First-principles data

r2SCAN meta-GGA gives ordered Mg0.2Zn0.4Cd0.4Te (P1, No. 1) a longitudinal wave speed cL in a polycrystal of 3.551 km s⁻¹, a polycrystalline shear wave velocity of 1.823 km s⁻¹ and a Debye temperature ΘD from the average sound velocity of 191.2 K.